DFT results

* Mg4Zn4S7Se (space group P3m1), ε_biax = +3% in the (10-10) plane, all other strains zero: HSE06 calculated VBM–CBM gap 2.75 eV
* MnAl (space group P4/mmm): PET-OMat-S (machine-learned potential) atomic volume 13.3 Å3/atom
* HfO2 (space group Pa-3), same cell size and shape as PtO2: HSE06 calculated VBM–CBM gap 5.77 eV; vs measured: unstrained HfO2 (phase not stated): band gap = 6.0 eV
* Ti6Nb3FeRu2 (space group Cmmm), uniaxial [100] strain of -4.5%, laterally clamped: MACE-MPA-0 (machine-learned potential) strain-induced change in total energy 22.65 meV atom⁻¹, uniaxial stress σ (positive in tension) -10.62 GPa
* Bi2TeO6 (space group Aea2): MACE-MPA-0+D3(BJ) (machine-learned potential) ΔEf -1.43 eV/atom
* L12 VCo3, (001) in-plane biaxial strain of +2.4%: r2SCAN DOS near EF (about ±0.2 eV) 0.726 states/eV per atom, average Fermi velocity 2.880 10⁵ m/s, strain-induced change in total energy 15.79 meV atom⁻¹, average in-plane stress (σxx + σyy)/2 (tensile > 0) 9.582 GPa
* Cu2SnS2Te (space group Imm2): HSE06 atomic volume 23.1 Å3/atom
* FeMoO4Cl (space group P4/nmm): HSE06 (remark: doubtful: it includes the strain energy of another functional's geometry) ΔEf -1.72 eV/atom